Calculated properties

Q: What does r2SCAN+rVV10 give for Sc2Pt2Hg (space group P4mm)?
A: The density is 12.34 g/cm³, the cohesive energy is 5.26 eV/atom and the states at Fermi level is 0.491 per eV per atom.

Q: What does PBE give for intermetallic KPt2 (space group Fd-3m)?
A: The density is 11.89 g/cm³, the energy above competing phases is -186 meV/atom, the cohesive energy is 4.17 eV/atom and the states at Fermi level is 0.41 per eV per atom.

Task: estimate the r2SCAN+rVV10 result for the cesium zirconium titanium nitride CsZr3TiN5 (space group R3m).
Answer: density 6.46 g/cm³, energy above competing phases 66 meV/atom, cohesive energy 6.41 eV/atom and states at Fermi level 0.18 per eV per atom

Task: estimate the rev-vdW-DF2 result for BiTeI6 (space group R3).
Answer: density 5.48 g/cm³, energy above competing phases 100 meV/atom and states at Fermi level 0.87 per eV per atom